Relaxed structures from a DFT study of Zr substituting for Cu at the coincidence interface of Al-terminated θ-CuAl2(001) with two sheets of graphene

They can include metastable forms and reference structures, such as a clean host or a free molecule. Learned potentials proposed many of the starting structures, and made any amorphous part.

A periodic cell (Al64Cu31Zr), relaxed in r2SCAN+rVV10:
96
Lattice="11.9776 0 0 0 11.9776 0 0 0 9.5793" pbc="T T T"
Al 8.208 0.845 0.024
Al 2.068 0.995 0.028
Al 5.115 2.008 0.004
Al 6.997 3.933 0.011
Al 1.242 4.08 0.014
Al 0.893 10.038 0.036
Al 3.974 11.041 0.005
Zr 11.445 0.548 1.185
Cu 9.164 2.837 1.189
Cu 3.167 3.019 1.213
Cu 0.043 5.928 1.183
Cu 6.017 5.979 1.189
Cu 8.975 8.829 1.167
Cu 2.987 9.008 1.188
Cu 6.071 11.953 1.196
Al 1.95 11.099 2.338
Al 4.016 0.92 2.408
Al 6.964 2.048 2.378
Al 11.15 3.791 2.359
Al 5.133 3.969 2.404
Al 2.129 5.027 2.43
Al 8.06 4.997 2.365
Al 9.99 6.885 2.381
Al 3.975 6.968 2.392
Al 0.95 8.026 2.374
Al 6.939 7.993 2.383
Al 5.04 9.926 2.384
Al 10.994 9.932 2.353
Al 7.92 10.757 2.363
Al 1.254 2.067 2.523
Al 9.457 0.821 2.899
Cu 3.154 2.999 3.631
Cu 8.987 3.054 3.599
Cu 0.053 5.947 3.562
Cu 6.012 6.004 3.589
Cu 9.013 8.91 3.575
Cu 2.984 9.02 3.566
Cu 6.018 11.94 3.605
Cu 11.956 11.967 3.651
Al 9.973 5.043 4.704
Al 2.116 0.92 4.841
Al 5.117 2.011 4.822
Al 11.077 2.063 4.792
Al 1.027 3.924 4.784
Al 6.959 3.96 4.778
Al 3.993 5.052 4.798
Al 8.048 6.908 4.772
Al 2.074 6.958 4.763
Al 5.025 8.019 4.792
Al 11.066 8.013 4.756
Al 0.974 9.936 4.782
Al 6.934 9.864 4.812
Al 3.976 10.998 4.793
Al 9.915 10.969 4.85
Al 7.965 0.978 4.951
Cu 0.063 5.981 5.949
Cu 3.072 2.995 6.002
Cu 8.988 3.007 5.979
Cu 6.023 5.97 5.98
Cu 8.996 8.925 5.957
Cu 3.011 8.985 5.978
Cu 6.014 11.933 6.008
Cu 0.02 11.974 5.977
Al 11.017 4.031 7.004
Al 1.023 2.08 7.106
Al 2.13 5.057 7.143
Al 9.989 6.881 7.135
Al 11.076 9.875 7.112
Al 3.984 0.926 7.209
Al 9.933 0.917 7.176
Al 5.09 3.943 7.187
Al 8.035 5.035 7.178
Al 3.979 6.971 7.167
Al 0.995 8.02 7.16
Al 6.94 8.001 7.159
Al 5.043 9.917 7.195
Al 2.057 11.016 7.17
Al 8.072 10.969 7.176
Al 6.955 2.019 7.256
Cu 0.032 0.034 8.303
Cu 8.993 8.841 8.328
Cu 3.086 2.981 8.382
Cu 8.942 3.009 8.359
Cu 0.054 5.975 8.353
Cu 5.991 5.98 8.369
Cu 2.976 9.008 8.39
Cu 6.048 11.94 8.396
Al 11.178 2.548 9.063
Al 9.93 10.734 9.435
Al 11.069 7.978 9.548
Al 6.968 9.868 9.526
Al 9.948 5.034 9.576
Al 4.005 5.053 9.577
Al 8.024 6.865 9.552
Al 2.07 6.95 9.57
Al 5.03 8.021 9.567

A periodic cell (Al64Cu31Zr), relaxed in r2SCAN+rVV10:
96
Lattice="11.9776 0 0 0 11.9776 0 0 0 9.5793" pbc="T T T"
Al 8.038 0.928 0.02
Al 6.979 3.946 0.003
Al 9.939 5.017 0.008
Al 2.059 6.935 0.013
Al 8.001 6.915 0.018
Al 10.766 7.882 0.026
Al 5.006 8.032 0.032
Al 6.896 9.958 0.02
Al 9.938 10.975 0.042
Al 3.809 11.119 0.041
Al 11.108 1.929 0.055
Cu 5.942 0.015 1.214
Cu 9.017 2.963 1.206
Cu 3.032 3.137 1.185
Cu 5.991 5.987 1.207
Cu 11.967 6.037 1.197
Cu 8.843 8.946 1.229
Cu 2.846 9.132 1.209
Zr 0.553 11.428 1.206
Al 10.05 0.866 2.356
Al 4.09 1.207 2.386
Al 1.01 2.041 2.372
Al 6.965 2.044 2.402
Al 11.053 3.943 2.392
Al 5.065 3.976 2.4
Al 8.032 5.002 2.41
Al 2.022 5.082 2.398
Al 9.882 6.939 2.447
Al 3.946 6.973 2.385
Al 6.874 8 2.422
Al 0.861 8.171 2.375
Al 5.045 9.921 2.396
Al 7.989 11.038 2.424
Al 10.754 9.897 2.542
Al 2.55 11.143 2.905
Cu 5.994 0.028 3.622
Cu 9.02 2.946 3.583
Cu 2.996 3.055 3.593
Cu 5.992 5.966 3.606
Cu 11.954 6.019 3.577
Cu 3.022 8.915 3.619
Cu 8.855 8.963 3.648
Cu 0.047 0.002 3.673
Al 2.035 6.925 4.723
Al 8.038 0.966 4.814
Al 11.031 2.033 4.801
Al 5.074 2.102 4.831
Al 0.944 3.956 4.771
Al 6.98 3.95 4.809
Al 9.932 5.011 4.777
Al 3.957 5.059 4.789
Al 8.011 6.914 4.816
Al 5.049 8.009 4.798
Al 10.982 8.044 4.799
Al 0.928 9.905 4.808
Al 6.891 9.956 4.836
Al 2.097 0.995 4.864
Al 9.897 11.043 4.865
Al 4.045 10.992 4.962
Cu 5.997 0.032 6.025
Cu 3.013 3.041 5.974
Cu 8.998 2.984 5.994
Cu 5.983 5.996 5.997
Cu 11.947 5.986 5.965
Cu 3.018 8.963 5.997
Cu 8.938 8.97 6.02
Cu 0.011 11.972 5.997
Al 0.988 7.939 7.026
Al 0.936 2.092 7.127
Al 10.985 9.886 7.131
Al 3.939 0.998 7.193
Al 9.949 0.952 7.193
Al 6.972 2.047 7.212
Al 11.016 3.946 7.172
Al 5.07 3.963 7.177
Al 8.029 4.997 7.18
Al 2.022 5.085 7.151
Al 3.97 6.932 7.196
Al 9.878 6.907 7.159
Al 6.916 8.026 7.201
Al 8.027 11.039 7.226
Al 2.075 11.051 7.191
Al 5.051 9.949 7.269
Cu 3.018 3.125 8.346
Cu 0.002 11.941 8.321
Cu 5.962 0.027 8.413
Cu 9.035 2.964 8.407
Cu 6.015 5.988 8.387
Cu 11.955 5.988 8.368
Cu 3.063 8.961 8.377
Cu 8.924 8.985 8.399
Al 0.827 9.422 9.09
Al 2.078 1.231 9.452
Al 5.039 2.1 9.547
Al 0.94 3.989 9.564
Al 3.984 5.102 9.569

A periodic cell (Al60C80Cu29Zr), relaxed in r2SCAN+rVV10 with the first 58 atoms held:
170
Lattice="5.9905 5.9905 0 -11.981 5.9905 0 -0.4196 -0.4196 19.7198" pbc="T T T"
C -1.664 1.918 14.944
C -3.055 2.309 14.935
C 0.729 2.502 14.941
C -0.66 2.914 14.92
C -5.859 3.106 14.927
C -7.25 3.51 14.918
C -1.061 4.307 14.917
C -2.451 4.716 14.936
C -7.655 4.902 14.927
C -9.041 5.315 14.938
C -0.06 5.302 14.94
C -5.254 5.507 14.93
C 3.722 5.499 14.941
C 2.335 5.91 14.925
C -2.864 6.102 14.932
C -4.254 6.506 14.918
C -9.45 6.704 14.92
C -10.842 7.105 14.925
C 1.934 7.302 14.92
C -8.452 7.706 14.935
C 0.545 7.71 14.938
C -4.659 7.897 14.932
C -6.044 8.309 14.936
C -2.257 8.504 14.942
C -8.843 9.097 14.944
C -6.454 9.7 14.917
C -7.846 10.1 14.92
C -5.459 10.701 14.94
C -1.261 0.516 14.996
C 1.737 3.51 14.996
C -3.456 3.708 14.985
C -4.858 4.113 14.963
C 1.332 4.911 14.953
C -6.648 5.902 14.963
C -11.84 6.102 14.953
C -0.46 6.701 14.998
C -1.862 7.109 14.981
C -7.053 7.305 14.985
C -3.652 8.898 14.981
C -4.059 10.301 14.998
Cu -1.098 0.675 17.244
Cu 1.895 3.673 17.244
Cu -3.961 3.789 17.232
Cu -6.971 6.799 17.232
Cu -0.973 6.787 17.231
Cu -3.974 9.788 17.231
Al -3.086 1.701 18.49
Al -6.033 2.825 18.484
Al -0.11 2.755 18.494
Al -7.935 4.728 18.484
Al -1.942 4.727 18.487
Al 3.975 4.66 18.494
Al -10.982 5.792 18.486
Al -4.933 5.828 18.483
Al 1.022 5.769 18.486
Al -9.06 7.675 18.49
Al -3.03 7.73 18.478
Al -6.034 8.819 18.487
Al 1.431 2.094 1.1
Al -1.542 3.193 1.101
Al -5.622 5.143 1.087
Al 0.336 5.109 1.1
Al -8.595 6.234 1.094
Al -2.642 6.232 1.098
Al 3.328 6.195 1.097
Al -4.517 8.14 1.086
Al 1.456 8.112 1.091
Al -7.537 9.215 1.089
Al -1.508 9.238 1.079
Al -5.622 11.095 1.103
Cu -0.611 1.13 2.297
Cu -3.578 4.156 2.263
Cu 2.375 4.152 2.272
Cu -6.552 7.188 2.32
Cu -0.587 7.16 2.286
Cu -3.539 10.194 2.277
Al -1.532 5.093 3.443
Al -4.512 6.188 3.435
Al -8.616 8.111 3.425
Al -2.565 8.166 3.425
Al -5.607 9.264 3.405
Al -2.629 2.089 3.457
Al -5.63 3.203 3.472
Al 0.344 3.153 3.473
Al 4.398 5.091 3.471
Al -7.479 5.184 3.503
Al -10.524 6.208 3.474
Al 1.424 6.178 3.477
Cu -3.586 4.106 4.638
Cu -0.594 1.083 4.692
Cu 2.327 4.151 4.665
Cu -0.599 7.142 4.69
Cu -3.476 10.255 4.677
Cu -6.484 7.224 4.757
Al -4.276 8.111 5.513
Al -7.707 9.171 5.728
Al 1.42 2.075 5.833
Al -1.518 3.101 5.843
Al 0.287 5.08 5.837
Al -2.591 6.034 5.807
Al 1.457 8.018 5.776
Al -5.58 10.961 5.844
Al -5.522 5.187 5.89
Al 3.348 6.097 5.915
Al -1.451 9.212 5.908
Al -8.481 6.314 5.969
Cu -0.641 0.984 7.136
Cu -3.519 3.976 7.055
Cu 2.305 4.196 7.146
Cu -3.442 10.164 7.115
Cu -0.781 7.109 7.179
Zr -6.078 7.751 7.57
Al -3.103 7.792 7.949
Al -7.259 10.579 7.994
Al -2.691 1.933 8.087
Al -5.545 3 8.122
Al 0.321 3.09 8.141
Al -1.545 4.967 8.14
Al -7.254 5.115 8.086
Al 1.316 6.227 8.118
Al -10.55 6.261 8.161
Al -8.815 8.148 8.172
Al -4.589 5.553 8.469
Al -4.872 9.846 9.038
C -2.264 1.348 11.639
C -2.667 2.742 11.632
C -4.061 3.145 11.634
C -0.271 3.341 11.644
C -1.664 3.745 11.636
C -6.86 3.939 11.648
C -8.252 4.344 11.64
C 0.733 4.343 11.641
C -4.465 4.538 11.648
C 3.128 4.943 11.645
C -2.067 5.137 11.629
C -3.462 5.543 11.642
C 0.33 5.736 11.628
C -1.063 6.14 11.623
C 2.725 6.336 11.637
C 1.332 6.739 11.627
C -3.866 6.934 11.647
C -1.467 7.533 11.623
C -2.86 7.935 11.625
C 0.928 8.133 11.627
C -0.466 8.536 11.628
C -3.259 9.329 11.62
C -4.662 9.735 11.598
C -0.872 0.946 11.655
C 1.524 1.545 11.672
C 0.132 1.948 11.656
C 2.527 2.547 11.668
C 2.125 3.94 11.651
C 4.519 4.539 11.656
C -5.859 4.941 11.667
C 5.52 5.546 11.663
C -8.659 5.739 11.66
C -10.052 6.146 11.672
C -6.264 6.334 11.676
C -7.657 6.738 11.674
C -5.262 7.335 11.665
C -8.061 8.132 11.676
C -5.671 8.725 11.651
C -7.061 9.133 11.671
C -5.067 11.139 11.655
Cu -1.037 0.72 19.616
Cu 1.948 3.725 19.607
Cu -3.995 3.766 19.598
Cu -6.985 6.766 19.613
Cu -1.008 6.757 19.607
Cu -3.989 9.763 19.597

A periodic cell (Al60C80Cu29Zr), relaxed in r2SCAN+rVV10 with the first 58 atoms held:
170
Lattice="5.9905 5.9905 0 -11.981 5.9905 0 -0.4196 -0.4196 19.7198" pbc="T T T"
C -1.664 1.918 14.944
C -3.055 2.309 14.935
C 0.729 2.502 14.941
C -0.66 2.914 14.92
C -5.859 3.106 14.927
C -7.25 3.51 14.918
C -1.061 4.307 14.917
C -2.451 4.716 14.936
C -7.655 4.902 14.927
C -9.041 5.315 14.938
C -0.06 5.302 14.94
C -5.254 5.507 14.93
C 3.722 5.499 14.941
C 2.335 5.91 14.925
C -2.864 6.102 14.932
C -4.254 6.506 14.918
C -9.45 6.704 14.92
C -10.842 7.105 14.925
C 1.934 7.302 14.92
C -8.452 7.706 14.935
C 0.545 7.71 14.938
C -4.659 7.897 14.932
C -6.044 8.309 14.936
C -2.257 8.504 14.942
C -8.843 9.097 14.944
C -6.454 9.7 14.917
C -7.846 10.1 14.92
C -5.459 10.701 14.94
C -1.261 0.516 14.996
C 1.737 3.51 14.996
C -3.456 3.708 14.985
C -4.858 4.113 14.963
C 1.332 4.911 14.953
C -6.648 5.902 14.963
C -11.84 6.102 14.953
C -0.46 6.701 14.998
C -1.862 7.109 14.981
C -7.053 7.305 14.985
C -3.652 8.898 14.981
C -4.059 10.301 14.998
Cu -1.098 0.675 17.244
Cu 1.895 3.673 17.244
Cu -3.961 3.789 17.232
Cu -6.971 6.799 17.232
Cu -0.973 6.787 17.231
Cu -3.974 9.788 17.231
Al -3.086 1.701 18.49
Al -6.033 2.825 18.484
Al -0.11 2.755 18.494
Al -7.935 4.728 18.484
Al -1.942 4.727 18.487
Al 3.975 4.66 18.494
Al -10.982 5.792 18.486
Al -4.933 5.828 18.483
Al 1.022 5.769 18.486
Al -9.06 7.675 18.49
Al -3.03 7.73 18.478
Al -6.034 8.819 18.487
Al 1.449 2.096 1.103
Al -1.559 3.209 1.099
Al -5.626 5.144 1.086
Al 0.343 5.102 1.102
Al -8.599 6.237 1.092
Al -2.641 6.218 1.095
Al 3.329 6.197 1.111
Al -4.513 8.15 1.093
Al 1.457 8.116 1.081
Al -7.524 9.227 1.071
Al -1.52 9.226 1.092
Al -5.623 11.101 1.11
Cu -0.609 1.167 2.28
Cu -3.609 4.159 2.284
Cu 2.394 4.15 2.298
Cu -0.581 7.148 2.26
Cu -6.536 7.213 2.277
Cu -3.555 10.189 2.323
Al -7.459 5.138 3.404
Al -10.546 6.229 3.449
Al -2.62 8.121 3.414
Al -8.559 8.175 3.43
Al -2.653 2.126 3.461
Al -5.634 3.172 3.464
Al 0.341 3.209 3.461
Al -1.58 5.103 3.452
Al 4.434 5.11 3.485
Al -4.523 6.214 3.468
Al 1.441 6.175 3.475
Al -5.553 9.26 3.515
Cu -0.637 1.156 4.662
Cu 2.4 4.145 4.706
Cu -3.645 4.158 4.675
Cu -0.584 7.078 4.651
Cu -6.462 7.265 4.68
Cu -3.503 10.246 4.758
Al -8.607 6.472 5.51
Al -1.538 9.038 5.704
Al 1.288 2.16 5.834
Al -1.634 3.221 5.848
Al 0.341 5.038 5.836
Al -5.743 5.164 5.842
Al -2.664 6.167 5.816
Al 3.295 6.191 5.804
Al 1.376 8.086 5.89
Al -7.497 9.274 5.924
Al -5.535 11.202 5.91
Al -4.413 8.237 5.96
Cu -0.746 1.225 7.098
Cu -3.744 4.096 7.106
Cu -0.54 7.053 7.121
Cu -6.542 7.276 7.131
Cu 2.375 3.961 7.207
Zr -8.933 4.665 7.559
Al -6.115 3.449 7.97
Al -8.902 7.63 7.963
Al -2.803 2.067 8.092
Al 0.179 3.26 8.132
Al 4.306 5.146 8.123
Al 1.5 6.081 8.117
Al -5.554 9.442 8.108
Al -1.697 5.117 8.162
Al -4.442 6.141 8.177
Al -2.583 7.914 8.152
Al -11.131 6.114 8.487
Al -6.822 5.81 9.053
C 2.076 2.223 11.648
C -3.116 2.413 11.643
C -4.509 2.817 11.639
C -2.114 3.417 11.644
C 1.673 3.614 11.648
C 0.281 4.018 11.646
C -4.911 4.208 11.647
C -6.304 4.607 11.646
C 2.677 4.616 11.649
C -2.519 4.811 11.638
C -3.911 5.215 11.646
C -0.122 5.41 11.64
C -1.515 5.815 11.638
C -6.711 6.011 11.602
C 2.275 6.008 11.647
C -8.114 6.417 11.635
C 0.881 6.412 11.634
C -8.513 7.811 11.639
C 0.478 7.806 11.636
C -0.915 8.209 11.649
C -7.508 8.812 11.646
C -1.322 0.617 11.671
C -2.713 1.02 11.657
C 1.073 1.219 11.661
C -0.319 1.622 11.665
C -0.723 3.014 11.651
C -7.31 3.61 11.66
C -8.704 4.017 11.665
C 4.07 4.211 11.656
C 5.073 5.216 11.675
C -9.112 5.41 11.661
C -10.504 5.815 11.672
C -4.313 6.611 11.661
C -5.702 7.021 11.652
C -1.919 7.207 11.653
C -3.311 7.613 11.669
C -6.111 8.409 11.658
C -3.715 9.007 11.675
C -5.109 9.412 11.676
C -5.516 10.802 11.685
Cu -1.038 0.729 19.616
Cu 1.951 3.725 19.617
Cu -4.002 3.768 19.603
Cu -6.983 6.767 19.594
Cu -1.004 6.758 19.594
Cu -3.99 9.764 19.618

A periodic cell (Al60C80Cu30), relaxed in r2SCAN+rVV10 with the first 58 atoms held:
170
Lattice="5.9905 5.9905 0 -11.981 5.9905 0 -0.4196 -0.4196 19.7198" pbc="T T T"
C -1.664 1.918 14.944
C -3.055 2.309 14.935
C 0.729 2.502 14.941
C -0.66 2.914 14.92
C -5.859 3.106 14.927
C -7.25 3.51 14.918
C -1.061 4.307 14.917
C -2.451 4.716 14.936
C -7.655 4.902 14.927
C -9.041 5.315 14.938
C -0.06 5.302 14.94
C -5.254 5.507 14.93
C 3.722 5.499 14.941
C 2.335 5.91 14.925
C -2.864 6.102 14.932
C -4.254 6.506 14.918
C -9.45 6.704 14.92
C -10.842 7.105 14.925
C 1.934 7.302 14.92
C -8.452 7.706 14.935
C 0.545 7.71 14.938
C -4.659 7.897 14.932
C -6.044 8.309 14.936
C -2.257 8.504 14.942
C -8.843 9.097 14.944
C -6.454 9.7 14.917
C -7.846 10.1 14.92
C -5.459 10.701 14.94
C -1.261 0.516 14.996
C 1.737 3.51 14.996
C -3.456 3.708 14.985
C -4.858 4.113 14.963
C 1.332 4.911 14.953
C -6.648 5.902 14.963
C -11.84 6.102 14.953
C -0.46 6.701 14.998
C -1.862 7.109 14.981
C -7.053 7.305 14.985
C -3.652 8.898 14.981
C -4.059 10.301 14.998
Cu -1.098 0.675 17.244
Cu 1.895 3.673 17.244
Cu -3.961 3.789 17.232
Cu -6.971 6.799 17.232
Cu -0.973 6.787 17.231
Cu -3.974 9.788 17.231
Al -3.086 1.701 18.49
Al -6.033 2.825 18.484
Al -0.11 2.755 18.494
Al -7.935 4.728 18.484
Al -1.942 4.727 18.487
Al 3.975 4.66 18.494
Al -10.982 5.792 18.486
Al -4.933 5.828 18.483
Al 1.022 5.769 18.486
Al -9.06 7.675 18.49
Al -3.03 7.73 18.478
Al -6.034 8.819 18.487
Al 1.436 2.109 1.112
Al -1.545 3.215 1.101
Al -5.629 5.134 1.089
Al 0.343 5.12 1.11
Al -8.627 6.228 1.1
Al -2.636 6.229 1.101
Al 3.33 6.204 1.112
Al -4.53 8.125 1.1
Al 1.46 8.123 1.1
Al -7.543 9.212 1.1
Al -1.532 9.226 1.106
Al -5.643 11.105 1.109
Cu -0.608 1.169 2.3
Cu -3.585 4.177 2.286
Cu 2.39 4.162 2.3
Cu -6.582 7.174 2.285
Cu -0.589 7.172 2.288
Cu -3.587 10.17 2.287
Al -2.629 2.141 3.479
Al -5.618 3.211 3.474
Al 0.364 3.199 3.492
Al -7.546 5.142 3.472
Al -1.554 5.138 3.475
Al 4.423 5.133 3.491
Al -10.548 6.205 3.477
Al -4.552 6.206 3.467
Al 1.437 6.201 3.479
Al -8.617 8.131 3.479
Al -2.624 8.135 3.467
Al -5.621 9.204 3.473
Cu -0.598 1.173 4.7
Cu -3.588 4.175 4.681
Cu 2.398 4.169 4.7
Cu -6.583 7.17 4.68
Cu -0.595 7.17 4.683
Cu -3.587 10.164 4.68
Al -4.535 2.124 5.84
Al -1.539 3.226 5.849
Al -5.64 5.12 5.834
Al 0.349 5.123 5.849
Al -8.635 6.224 5.84
Al -2.644 6.222 5.838
Al -4.535 8.116 5.835
Al -7.527 9.215 5.848
Al -1.535 9.219 5.837
Al -5.636 11.108 5.847
Al 1.449 2.125 5.863
Al 3.347 6.216 5.865
Cu -3.591 4.175 7.128
Cu -6.585 7.167 7.127
Cu -0.598 7.173 7.13
Cu -3.583 10.164 7.125
Cu -0.596 1.179 7.158
Cu 2.405 4.173 7.158
Al -2.688 2.1 8.098
Al -5.662 3.254 8.091
Al 0.307 3.276 8.1
Al -7.502 5.098 8.091
Al -1.531 5.114 8.105
Al 4.511 5.064 8.095
Al -10.496 6.235 8.105
Al -4.512 6.247 8.085
Al 1.468 6.25 8.107
Al -8.662 8.075 8.097
Al -2.679 8.087 8.081
Al -5.632 9.215 8.11
C -1.248 0.462 11.618
C -0.245 1.465 11.616
C -3.045 2.258 11.608
C -4.439 2.663 11.609
C -0.649 2.858 11.613
C -2.042 3.262 11.608
C -7.239 3.457 11.624
C 1.747 3.457 11.618
C 0.354 3.861 11.615
C -4.843 4.056 11.618
C -6.236 4.46 11.625
C 2.751 4.46 11.616
C -2.447 4.654 11.606
C -3.84 5.059 11.613
C -9.036 5.254 11.608
C -0.05 5.254 11.611
C -10.429 5.659 11.606
C -1.443 5.659 11.606
C -6.639 5.852 11.617
C 2.347 5.852 11.612
C -8.033 6.257 11.608
C 0.953 6.257 11.605
C -4.244 6.452 11.616
C -5.636 6.856 11.612
C 3.35 6.856 11.616
C -10.834 7.052 11.614
C -1.848 7.052 11.617
C -3.24 7.456 11.622
C -8.438 7.65 11.609
C 0.548 7.651 11.609
C -9.831 8.055 11.617
C -0.844 8.055 11.617
C -6.041 8.249 11.605
C -7.434 8.654 11.608
C -3.644 8.848 11.616
C -5.037 9.253 11.605
C -2.64 9.851 11.616
C -7.838 10.046 11.614
C -5.442 10.646 11.611
C -6.834 11.05 11.616
Cu -1.041 0.731 19.621
Cu 1.951 3.729 19.622
Cu -3.997 3.766 19.607
Cu -6.994 6.763 19.605
Cu -1.004 6.763 19.61
Cu -3.997 9.755 19.61

A periodic cell (Al60C80Cu29Zr), relaxed in r2SCAN+rVV10 with the first 58 atoms held:
170
Lattice="5.9905 5.9905 0 -11.981 5.9905 0 -0.4196 -0.4196 19.7198" pbc="T T T"
C -1.664 1.918 14.944
C -3.055 2.309 14.935
C 0.729 2.502 14.941
C -0.66 2.914 14.92
C -5.859 3.106 14.927
C -7.25 3.51 14.918
C -1.061 4.307 14.917
C -2.451 4.716 14.936
C -7.655 4.902 14.927
C -9.041 5.315 14.938
C -0.06 5.302 14.94
C -5.254 5.507 14.93
C 3.722 5.499 14.941
C 2.335 5.91 14.925
C -2.864 6.102 14.932
C -4.254 6.506 14.918
C -9.45 6.704 14.92
C -10.842 7.105 14.925
C 1.934 7.302 14.92
C -8.452 7.706 14.935
C 0.545 7.71 14.938
C -4.659 7.897 14.932
C -6.044 8.309 14.936
C -2.257 8.504 14.942
C -8.843 9.097 14.944
C -6.454 9.7 14.917
C -7.846 10.1 14.92
C -5.459 10.701 14.94
C -1.261 0.516 14.996
C 1.737 3.51 14.996
C -3.456 3.708 14.985
C -4.858 4.113 14.963
C 1.332 4.911 14.953
C -6.648 5.902 14.963
C -11.84 6.102 14.953
C -0.46 6.701 14.998
C -1.862 7.109 14.981
C -7.053 7.305 14.985
C -3.652 8.898 14.981
C -4.059 10.301 14.998
Cu -1.098 0.675 17.244
Cu 1.895 3.673 17.244
Cu -3.961 3.789 17.232
Cu -6.971 6.799 17.232
Cu -0.973 6.787 17.231
Cu -3.974 9.788 17.231
Al -3.086 1.701 18.49
Al -6.033 2.825 18.484
Al -0.11 2.755 18.494
Al -7.935 4.728 18.484
Al -1.942 4.727 18.487
Al 3.975 4.66 18.494
Al -10.982 5.792 18.486
Al -4.933 5.828 18.483
Al 1.022 5.769 18.486
Al -9.06 7.675 18.49
Al -3.03 7.73 18.478
Al -6.034 8.819 18.487
Al 1.444 2.125 1.096
Al -1.548 3.22 1.088
Al -5.642 5.126 1.079
Al 0.354 5.112 1.103
Al -8.64 6.23 1.098
Al -2.644 6.221 1.086
Al 3.353 6.214 1.1
Al -4.539 8.115 1.095
Al 1.446 8.111 1.093
Al -7.527 9.225 1.073
Al -1.536 9.205 1.112
Al -5.643 11.113 1.108
Cu -0.588 1.185 2.327
Cu -3.613 4.174 2.257
Cu 2.428 4.19 2.286
Cu -0.606 7.136 2.293
Cu -6.589 7.163 2.283
Cu -3.589 10.151 2.272
Al -2.646 2.126 3.417
Al 0.358 3.268 3.411
Al -7.537 5.101 3.447
Al -10.522 6.189 3.446
Al -8.572 8.164 3.432
Al -5.653 3.168 3.46
Al -1.596 5.105 3.463
Al 4.479 5.177 3.514
Al -4.577 6.192 3.467
Al 1.443 6.207 3.478
Al -2.636 8.088 3.458
Al -5.641 9.195 3.475
Cu -3.676 4.16 4.647
Cu 2.493 4.266 4.686
Cu -6.604 7.149 4.688
Cu -0.608 7.085 4.689
Cu -3.601 10.1 4.652
Cu -0.516 1.232 4.761
Al 1.692 2.123 5.518
Al -1.731 3.188 5.712
Al -5.72 5.083 5.817
Al -8.598 6.042 5.813
Al -4.558 8.031 5.787
Al 1.408 8.067 5.819
Al 0.395 4.982 5.857
Al -2.667 6.106 5.901
Al -1.537 9.097 5.852
Al -7.464 9.22 5.913
Al -5.539 11.185 5.905
Al 3.478 6.313 5.981
Cu -3.709 4.196 7.118
Cu 2.524 4.183 7.13
Cu -0.668 6.979 7.129
Cu -3.536 9.983 7.08
Cu -6.791 7.12 7.179
Zr -0.119 1.778 7.572
Al -1.319 4.6 7.979
Al -9.117 7.808 7.952
Al -5.659 3.066 8.146
Al -7.514 4.952 8.122
Al 4.708 5.124 8.105
Al -4.703 6.215 8.111
Al -2.73 7.912 8.075
Al -5.569 9.006 8.133
Al -2.855 2.167 8.165
Al 1.387 6.274 8.2
Al -10.608 5.58 8.487
Al 1.057 3.877 9.043
C 2.216 2.221 11.637
C 1.814 3.62 11.62
C 0.41 4.027 11.636
C 4.208 4.22 11.645
C 2.818 4.628 11.648
C -2.386 4.819 11.648
C -3.778 5.223 11.649
C -8.97 5.415 11.649
C -10.366 5.821 11.648
C -6.576 6.014 11.65
C -7.968 6.418 11.64
C -5.573 7.018 11.646
C -8.372 7.811 11.631
C -5.979 8.411 11.639
C -7.37 8.815 11.633
C -1.186 0.625 11.664
C -2.579 1.029 11.666
C 1.211 1.224 11.652
C -0.184 1.628 11.657
C -2.985 2.422 11.66
C -4.377 2.827 11.658
C -0.593 3.019 11.659
C -1.982 3.425 11.656
C -7.176 3.619 11.666
C -8.568 4.023 11.66
C -4.781 4.219 11.656
C -6.173 4.622 11.662
C 5.21 5.222 11.662
C 0.007 5.425 11.668
C -1.383 5.824 11.658
C 2.41 6.019 11.664
C 1.014 6.424 11.668
C -4.182 6.615 11.653
C -1.787 7.216 11.662
C -3.179 7.619 11.66
C 0.609 7.814 11.664
C -0.783 8.219 11.665
C -3.582 9.011 11.66
C -4.975 9.414 11.651
C -5.38 10.807 11.659
Cu -1.035 0.734 19.626
Cu 1.955 3.736 19.607
Cu -4.003 3.763 19.591
Cu -7 6.759 19.602
Cu -1.004 6.754 19.609
Cu -3.997 9.755 19.605
